{"formula": "Zn2Ag4Ca(101) surface", "sg": "I4/mmm, #139", "case": "12.5 Å thick layer", "xc": "vdW-DF-cx", "remark": "doubtful: it includes the strain energy of another functional's geometry", "surface formation energy [J/m^2]": 1.39}
{"formula": "CoZr4(110) surface", "sg": "Ibam, #72", "case": "10.9 Å thick layer", "xc": "PET-OMat-S (machine-learned potential)", "surface formation energy [J/m^2]": 1.15}
{"formula": "La2Pd2Ge", "sg": "P4/mbm", "case": "(101) surface, 10.6 Å film", "xc": "r²SCAN+D3(BJ)-ATM", "surface formation energy [J/m^2]": 1.14}
{"formula": "AgCs2Cl(001) surface", "sg": "Cmcm, #63", "case": "14.6 Å thick layer", "xc": "DFT (PBEsol)", "surface formation energy [J/m^2]": 0.20}
{"formula": "AlPd2Ba(100) surface", "sg": "Pmmn, #59", "case": "6.5 Å thick layer", "xc": "DFT (r2SCAN)", "surface formation energy [J/m^2]": 0.94}
{"formula": "RuTa5(010) surface", "sg": "Cmmm, #65", "case": "20.5 Å thick layer", "xc": "WC", "remark": "doubtful: it includes the strain energy of another functional's geometry", "surface formation energy [J/m^2]": 2.89}
{"formula": "In2Pd4Ti3(0001) surface", "sg": "P-3m1, #164", "case": "8.5 Å thick layer", "xc": "DFT (PBEsol)", "surface formation energy [J/m^2]": 1.94}
{"formula": "Ni3Nb(0001) surface", "sg": "P6_3/mmc, #194", "case": "6.4 Å thick layer", "xc": "PET-OMat-S (machine-learned potential)", "surface formation energy [J/m^2]": 2.04}
{"formula": "Ga2NAs(11-20) surface", "sg": "R3m, #160", "case": "7.2 Å thick layer", "xc": "r²SCAN+rVV10", "remark": "doubtful: it includes the strain energy of another functional's geometry", "surface formation energy [J/m^2]": 0.42}
{"formula": "TiSiC2(100) surface", "sg": "P-4m2, #115", "case": "14.3 Å thick layer", "xc": "MS-PBEl", "remark": "doubtful: it includes the strain energy of another functional's geometry", "surface formation energy [J/m^2]": 1.95}
{"formula": "CdSiN2(010) surface", "sg": "Pna2_1, #33", "case": "10.0 Å thick layer", "xc": "DFT (r2SCAN)", "surface formation energy [J/m^2]": 1.92}
{"formula": "RuNbTa2(110) surface", "sg": "Fm-3m, #225", "case": "13.5 Å thick layer", "xc": "DFT (r2SCAN)", "surface formation energy [J/m^2]": 2.68}